Simulation summary

Crystal; Space group; Theory; Result
NiY2GeO6; No. 14; r2SCAN+U; "V_zz(Ge) 1.87 ×10²¹ V/m²; Ge-site field-gradient asymmetry parameter 0.52; Ge quadrupolar coupling constant C_Q (absolute value) 8.85 MHz; highest-frequency Ge NQR line 1.44 MHz"
Sn3Ti5S; No. 193; r2SCAN; "⟨V_Bader⟩(Ti) 11.9 Å³; ⟨V_Bader⟩(Sn) 27.5 Å³; ⟨V_Bader⟩(S) 18.4 Å³"
Rh3RuZr4; No. 139; r2SCAN; "CIE L* 72; a* value 6; CIELAB b* 3; C* 7"
Pd2Ca3P4; No. 12; r2SCAN; "Fermi-level DOS projected onto Ca 3d orbitals (per eV per Ca atom) 0.22; Fermi-level DOS projected onto Pd 4d orbitals (per eV per Pd atom) 0.29; Fermi-level DOS projected onto P 3p orbitals (per eV per P atom) 0.40"
Pt2PdIr; No. 123; r2SCAN; "Ir 5d electron count per atom (filled states) 7.9; Ir 5d-band center vs. E_F (occupied states) -3.62 eV; Pd 4d electron count per atom (filled states) 9.2; Pd 4d-band center vs. E_F (occupied states) -2.75 eV; Pt 5d electron count per atom (filled states) 8.9; Pt 5d-band center vs. E_F (occupied states) -3.72 eV"
Rb3Na4Au4; Immm; r2SCAN; "Rb 4p electron count per atom (filled states) 6.0; Rb 4p-band center vs. E_F (occupied states) -12.66 eV; Au 5d electron count per atom (filled states) 9.9; Au 5d-band center vs. E_F (occupied states) -4.03 eV"
InCo8; No. 139; r2SCAN; "bare Drude plasma energy 5.62 eV; minimum Drude plasma frequency over polarization directions 5.29 eV; lowest volume plasmon energy E_p 12.75 eV; localised surface plasmon Q factor (−ε_1/ε_2) for 633 nm light 0.54; solar absorptance α_s (opaque) 30 %; luminous transmittance of a 10 nm thick film 21 %"
Cd3(TeO3)2Cl2; C2/m; r2SCAN+rVV10; "Bader partial charge averaged over Cd sites 1.36 e; Bader partial charge averaged over Te sites 2.28 e; Bader partial charge averaged over Cl sites -0.70 e; Bader partial charge averaged over O sites -1.20 e"